Calculated properties

Crystal; Symmetry; Case; Method; Remark; Result
Σ41 (540)[001] symmetric tilt grain boundary in bcc Mo; -; -; r2SCAN; -; radius of the largest interstitial hole, to the nearest nucleus 2.02 Å
breakup of surface-bound Ti(NH) into an adsorbed TiN fragment and one hydrogen adatom on the nitrogen/titanium-terminated (100) face of TiN; -; -; harmonic transition-state theory on r2SCAN+rVV10//rev-vdW-DF2; "the same calculation in rev-vdW-DF2 missed its lab check on barriers; the barrier may be too low, as DFT didn't follow the whole path"; "log10 of the forward rate constant in s⁻¹ (200 °C) 5.0; log10 of the forward rate constant in s⁻¹ (300 °C) 6.2; log10 of the forward rate constant in s⁻¹ (400 °C) 7.1; log10 of the backward rate constant in s⁻¹ (300 °C, per site at unit coverages) 10.2"
an O vacancy near the interface of amorphous Al2O3 on amorphous InGa3Zn2O8; -; 6.7 Å into the amorphous InGa3Zn2O8 from interface 2, total charge 0, reaction: the O vacancy + H2 → 2 H on its cations; r2SCAN+rVV10 + transition-state theory with a kT/h prefactor; "one path at one site in one model; not checked against measurements"; "log10 of the zero-point-corrected forward rate per second (at 125 °C) 0.1; log10 of the zero-point-corrected forward rate per second (at 400 °C) 5.6; log10 of the zero-point-corrected reverse rate per second (at 125 °C) 3.5; log10 of the zero-point-corrected reverse rate per second (at 400 °C) 7.6"
LaNiGa; P21/c; r2SCAN structure, axes a < b < c; PBEsol + Boltzmann transport with a constant mean free path; the same calculation in r2SCAN missed its lab check; ordinary weak-field Hall coefficient at 295 K (negative if electron-like) (averaged over directions) 0.021 ×10⁻¹⁰ m³/C
the aqueous cleavage of the Si-N bond of SiH(OH)2-NHSiH3 (a cluster model of silicon nitride) by HF2⁻; -; 3 further explicit waters, etchant at 1 mol/L, an alternative to the lowest path found, associative path; PBE0-D3(BJ)/SMD//B3LYP-D4; "this method missed its lab check; ωB97M-V's Si-N barriers are far below those from measured etch rates"; Gibbs energy barrier at 25 °C (largest rise from the reactants or any minimum reached first) 66.1 kJ/mol
surface formed by adsorbing 10.6 Cl per nm² on clean NiSi(010) (Miller indices in the Pnma cell whose shortest axis is b); -; surface area of 1.13 nm² per cell; r2SCAN+rVV10; "a rebuilt layer, which a real surface needn't reach; the starting surface has a lower form"; "mean Bader charge before the modification (surface Ni bonded to 1 Cl of the added atoms) -0.41 e; mean Bader charge after the modification (surface Ni bonded to 1 Cl of the added atoms) -0.28 e; mean length of the intact back bonds to Si before the modification (surface Ni bonded to 1 Cl of the added atoms) 2.267 Å; mean length of the intact back bonds to Si after the modification (surface Ni bonded to 1 Cl of the added atoms) 2.201 Å"
gaseous Re(g) atom; -; minimum-energy state among those found, spin-unrestricted; scalar-relativistic r2SCAN; -; highest occupied orbital energy -4.91 eV
organosilicate glass (SiCOH) in porous form (methyl:Si = 2:3, cell formula Si27C18O45H54); -; reaction Si-O + HCl → Si-Cl + H-O of one molecule with one Si-O bond, scission of a representative 1.62 Å bond, with 3 O and 1 C around the attacked silicon and 2 Si subtending 141° at the leaving oxygen; PBE0-D3(BJ) on r2SCAN+rVV10 geometries; "barely checked against measurements; the glass is a bond-switching model; probably about 0.2 eV too low, to judge by coupled cluster on molecules"; "transition-state energy (relative to the free gas and the empty glass) 1.17 eV; activation barrier (from the molecule's lowest state beside the bond) 1.52 eV"